First-principles data

Compound & Symmetry & Method & Result \\
\hline
orthorhombic La₂Fe₂In & Immm & r²SCAN & mean Bader basin volume V_Bader of La 24.9 Å³; mean Bader basin volume V_Bader of Fe 21.3 Å³; mean Bader basin volume V_Bader of In 28.8 Å³ \\
monoclinic KAm₂NbO₆ & C2/m & r²SCAN & mean Bader basin volume V_Bader of K 17.6 Å³; mean Bader basin volume V_Bader of Am 17.7 Å³; mean Bader basin volume V_Bader of Nb 10.4 Å³; mean Bader basin volume V_Bader of O 14.3 Å³ \\